[PET-OMat-S (machine-learned potential)] BaSrPt2Ga2Sn4 (Amm2): lowest zone-center optical phonon frequency (negative if imaginary) = 55.38 cm-1
[r2SCAN] hexagonal HfTa₂ (P6̄2m): crystal density = 15.28 g/cm3, average nearest-neighbor distance = 2.934 Å, lattice parameter along the a axis = 5.177 Å, unit-cell edge length c = 5.060 Å, ⟨dNN⟩ (Ta site, 12-fold coordination) = 3.022 Å
[HSE06] RbScTe2 (R-3m), -1% uniaxial strain along [1-100]: theoretical Eg (direct) = 2.207 eV
[PBEsol+DMFT] hexagonal TiPdPt (P6₃/mmc): theoretical energy band gap = 0.00 eV
[r2SCAN] tetragonal LiAg₂SbS₄ (I4̄), -0.5% uniaxial strain along [110]: theoretical Eg (direct) = 1.165 eV
[HSE06] rhombohedral YCd₂SbO₆ (R3) (remark: without LO-TO splitting): ω_max(Γ) = 722 cm-1
[HSE06] trigonal WMo₂O₈ (P3̄m1), -1.5% biaxial strain in the (0001) plane: mean density of states in a window of roughly ±0.4 eV centred on EF = 0.206 states/eV per atom
[optB86b-vdW] tetragonal LiVPd₂ (P4/mmm) (remark: doubtful: it includes the strain energy of another functional's geometry): E_form = -0.30 eV per atom
[r2SCAN+SOC] triclinic ScPtF₆ (P1̄): E_form = -2.71 eV per atom
[HSE06] cubic silicon hexaboride (Pm3̄m): lowest zone-center optical phonon frequency (negative if imaginary) = -253.7 cm-1
[HSE06] orthorhombic AuCu (Pmma): theoretical energy band gap = 0.00 eV
[PBEsol] CsNaK2I4 (P2/m): lowest zone-center optical phonon frequency (negative if imaginary) = 24.38 cm-1, ε∞ (isotropic average) = 3.048, orientationally averaged refractive index in the long-wavelength limit = 1.746
[PBEsol] ZrTiRuN3 (P312): E_form = -1.07 eV per atom
[PBEsol] tetragonal AgCuCdSiS₄ (I4̄): lowest zone-center optical phonon frequency (negative if imaginary) = 44.82 cm-1
[r2SCAN] monoclinic ordered CdS₀.₇₅Te₀.₂₅ (Cm): E_form = -0.73 eV per atom
[HSE06] hexagonal SrPtO₃ (P6₃mc): theoretical energy band gap = 3.79 eV
[r2SCAN] rhombohedral ordered Cd₀.₅Zn₀.₅S₀.₇₅Te₀.₂₅ (R3m): lattice parameter along the a axis = 4.075 Å, unit-cell edge length c = 40.85 Å, crystal density = 4.912 g/cm3, average nearest-neighbor distance = 2.441 Å, minimum first-shell coordination distance d_min of S = 2.321 Å, maximum distance from S to its first-shell neighbors = 2.529 Å
[WC] tetragonal TaPt (P4/nmm), +3% biaxial strain in the (100) plane, other dimensions held: theoretical energy band gap = 0.00 eV; vs measured: unstrained TaPt (phase not stated): band gap 0 eV (a metal, no gap)
[r2SCAN] tetragonal Mg₆AgGa (I4/mmm): E_form = -0.07 eV per atom
[PBEsol] cubic YAlF₆ (Fm3̄m), -3% biaxial strain in the (001) plane: lowest zone-center optical phonon frequency (negative if imaginary) = -111.5 cm-1, ε∞ (isotropic average) = 1.984, orientationally averaged refractive index in the long-wavelength limit = 1.408, birefringence Δn (ne − no) = 0.004
[HSE06] CsMgZn3P3 (Pmm2): E_form = -0.49 eV per atom
[PET-MAD-S 1.6 (machine-learned potential)] hexagonal HfPd₂Zn (P6₃/mmc): E_form = -0.68 eV per atom
[LDA] tetragonal BaPdZn₂Si (I4mm), +1.5% shear strain between [110] and [001]: mean density of states in a window of roughly ±0.2 eV centred on EF = 0.465 states/eV per atom
[HSE06] tetragonal BeAg₂SiO₄ (I4̄): theoretical Eg (direct) = 3.082 eV